Calculated properties

Formula & Symmetry & Method & Elastic constant C$_{46}$ [GPa] \\
\hline
Cs3Ba2US6 & C2/m, monoclinic & r2SCAN+rVV10 & 6.7 \\